At the hybrid DFT (HSE06) level, a substitutional In impurity at the Zn site (In_Zn) (site 1 of 2) in willemite-type Zn2GeO4 (1-in-12 replacement) (remark: doubtful: it includes the strain energy of another functional's geometry) shows a ΔE_sub of 1.9 eV.